{"compound": "tetragonal Au2PdSr5", "space_group": "I4/mcm", "method": "r2SCAN", "ε″ (interband, 3 eV)": 4.5, "ε″ (interband, 5 eV)": 3.0}
{"compound": "HfZrTiZn", "space_group": "P4mm", "method": "r2SCAN", "ε″ (interband, 0.5 eV)": 59, "ε″ (interband, 0.75 eV)": 39, "ε″ (interband, 1 eV)": 34, "ε″ (interband, 1.25 eV)": 38, "ε″ (interband, 1.5 eV)": 37, "ε″ (interband, 2 eV)": 18}
{"compound": "orthorhombic NiYbSi2", "space_group": "Cmcm", "method": "r2SCAN", "ε″ (interband, 0.5 eV)": 64, "ε″ (interband, 0.75 eV)": 62, "ε″ (interband, 1 eV)": 27, "ε″ (interband, 1.25 eV)": 17, "ε″ (interband, 1.5 eV)": 13, "ε″ (interband, 2 eV)": 10}
{"compound": "monoclinic SnPd2Mg8", "space_group": "C2/m", "method": "r2SCAN", "ε″ (interband, 3 eV)": 5.6, "ε″ (interband, 5 eV)": 2.5}
{"compound": "orthorhombic GaPtSc", "space_group": "Pnma", "method": "r2SCAN", "ε″ (interband, 0.5 eV)": 62, "ε″ (interband, 0.75 eV)": 44, "ε″ (interband, 1 eV)": 27, "ε″ (interband, 1.25 eV)": 17, "ε″ (interband, 1.5 eV)": 14, "ε″ (interband, 2 eV)": 13}
{"compound": "rhombohedral Pt6PdCa2SrB2", "space_group": "R-3m", "method": "r2SCAN", "ε″ (interband, 3 eV)": 9.9, "ε″ (interband, 5 eV)": 5.7}
{"compound": "tetragonal MgCaP", "space_group": "I4/mmm", "method": "r2SCAN", "ε″ (interband, 0.5 eV)": 1.6, "ε″ (interband, 0.75 eV)": 1.5, "ε″ (interband, 1 eV)": 2.0, "ε″ (interband, 1.25 eV)": 4.5, "ε″ (interband, 1.5 eV)": 5.7, "ε″ (interband, 2 eV)": 9.9}
{"compound": "rhombohedral AlAu4AgSc2", "space_group": "R-3m", "method": "r2SCAN", "ε″ (interband, 0.5 eV)": 130, "ε″ (interband, 0.75 eV)": 66, "ε″ (interband, 1 eV)": 44, "ε″ (interband, 1.25 eV)": 23, "ε″ (interband, 1.5 eV)": 14, "ε″ (interband, 2 eV)": 6.8}
{"compound": "Mg3Zn3In8", "space_group": "Immm", "method": "r2SCAN", "ε″ (interband, 3 eV)": 7.0, "ε″ (interband, 5 eV)": 1.4}
{"compound": "orthorhombic AlZnSr2", "space_group": "Amm2", "method": "r2SCAN", "ε″ (interband, 3 eV)": 5.7, "ε″ (interband, 5 eV)": 3.2}
{"compound": "orthorhombic Pt2P", "space_group": "Cmc21", "method": "r2SCAN", "ε″ (interband, 0.5 eV)": 32, "ε″ (interband, 0.75 eV)": 32, "ε″ (interband, 1 eV)": 35, "ε″ (interband, 1.25 eV)": 35, "ε″ (interband, 1.5 eV)": 33, "ε″ (interband, 2 eV)": 24}
{"compound": "Ru5PtGa6", "space_group": "Immm", "method": "r2SCAN", "ε″ (interband, 0.5 eV)": 58, "ε″ (interband, 0.75 eV)": 20, "ε″ (interband, 1 eV)": 11, "ε″ (interband, 1.25 eV)": 7.6, "ε″ (interband, 1.5 eV)": 6.3, "ε″ (interband, 2 eV)": 9.0}
{"compound": "orthorhombic In2IrBa", "space_group": "Cmcm", "method": "r2SCAN", "ε″ (interband, 0.5 eV)": 36, "ε″ (interband, 0.75 eV)": 35, "ε″ (interband, 1 eV)": 35, "ε″ (interband, 1.25 eV)": 23, "ε″ (interband, 1.5 eV)": 21, "ε″ (interband, 2 eV)": 14}
{"compound": "cubic Yb", "space_group": "Im-3m", "method": "r2SCAN", "ε″ (interband, 3 eV)": 5.6, "ε″ (interband, 5 eV)": 2.3}
{"compound": "ScZrPd4Ga2", "space_group": "P-6m2", "method": "r2SCAN", "ε″ (interband, 3 eV)": 14, "ε″ (interband, 5 eV)": 7.8}
{"compound": "Mg2GaAs", "space_group": "Cm", "method": "r2SCAN", "ε″ (interband, 0.5 eV)": 6.2, "ε″ (interband, 0.75 eV)": 6.7, "ε″ (interband, 1 eV)": 7.2, "ε″ (interband, 1.25 eV)": 6.4, "ε″ (interband, 1.5 eV)": 12, "ε″ (interband, 2 eV)": 15}